Simulation summary

r²SCAN gives an O atom (bonded to 3 In and 1 Ga; 3.42 Å from the defect) at an O vacancy holding one H (charge -1; as H on metal; the missing O was bonded to 2 Ga and 1 Zn; nearest metals Zn at 1.5 Å, Ga at 1.7 Å, Ga at 2.1 Å, In at 3.3 Å and In at 3.8 Å) in low-density a-InGaZnO₄ (ρ = 5.24 g/cm³) (remark: not checked against measurements; a learned potential made the glass; metals trap two of the electrons, and in HSE06 such forms are almost never as stable as charge +1; without the cell's charged background, about 0.2 eV higher per unit of positive charge; with the core hole its sign may differ) an initial-state O 1s binding energy relative to the average for oxygen in the defect-free film of 0.20 eV and an O 1s binding energy shift in the initial-state approximation, relative to the same atom without the defect of -0.16 eV.